First-principles data

When C8H6ClNO4 (#2) is calculated with r²SCAN+rVV10, the hole mass (at 10° from [110]) is 4.6 m_e and the hole mass (at 16° from [1−11]) is 12 m_e. When La4MgPt (#216) is calculated with r2SCAN, the plasma frequency is 1.37 eV, the rms Fermi velocity is 1.52 ×10⁵ m/s and the resistivity times mean free path is 43.8 ×10⁻¹⁶ Ω m².